rhombohedral ordered InAl₀.₅Ga₀.₅O₃ [R3] by DFT (PBE) => mixing enthalpy with respect to R32 InGaO₃ and R32 InAlO₃ -1.176 meV atom⁻¹